Computed values

PdFeOTe (P4/nmm), (100) surface, 7.7 Å film by GGA-PBEsol → DOS within ~0.2 eV of E_F 0.706 states/eV per atom, degree of spin polarisation around E_F -42.30 %, maximum site-projected spin moment 2.845 μB
AgZn2Ga (P4/mmm) by GGA-PBEsol (remark: doubtful) → average electron speed at the Fermi level 10.28 10⁵ m/s